{"formula": "rhombohedral FeLaO₃", "sg": "R3̄c, #167", "xc": "r²SCAN+SOC", "magnetic moment per atom [Bohr magnetons per atom]": 0.98, "measured": "FeLaO3 (orthorhombic perovskite, Pnma): saturation moment per atom 0.0088 μB (single crystal, in a saturating field, weak ferromagnetic moment of canted antiferromagnet, bulk)"}
{"formula": "Ag₂O₄SiZn", "sg": "Pc, #7", "case": "uniaxial strain ε = -0.5% along [001]", "xc": "PET-MAD-S 1.6 (machine-learned potential)", "energy difference ΔE with respect to the unstrained lattice [meV per atom]": 0.067, "uniaxial stress σ (positive in tension) [GPa]": -0.341}
{"formula": "CaCu₂ScSi₂", "sg": "P3̄m1, #164", "xc": "SevenNet-0 (machine-learned potential)", "c44 [GPa]": 26.68, "ν (Hill average)": 0.304, "v_L (polycrystal) [km s⁻¹]": 5.326, "transverse elastic wave velocity in the polycrystal [km s⁻¹]": 2.826, "Debye temperature from elastic constants [K]": 361.6}
{"formula": "BrF₆K", "sg": "R3̄m, #166", "xc": "r²SCAN", "lowest optical-branch frequency at the BZ center (negative for an imaginary mode) [cm-1]": -36.13}
{"formula": "AgAu₄Ti", "sg": "C2/m, #12", "case": "in the unit cell of HfAu₄Ag", "xc": "HSE06", "near-Fermi-level density of states (DOS, window half-width ≈ 0.2 eV) [states/eV per atom]": 0.485}
{"formula": "GaPd₈", "sg": "I4/mmm, #139", "xc": "GFN1-xTB (tight binding)", "volume per atom [Å³/atom]": 15.4}
{"formula": "Ca₅OSe₄", "sg": "I4̄m2, #119", "case": "in the unit cell of Cd₅OSe₄", "xc": "PBEsol", "theoretical direct band gap [eV]": 2.599}
{"formula": "AcLaS₄Tl₂", "sg": "P2/m, #10", "xc": "r²SCAN", "directionally averaged hole effective mass (harmonic mean) [m₀]": 0.425, "highest Gamma-point phonon wavenumber of the calculated cell [cm-1]": 250.3}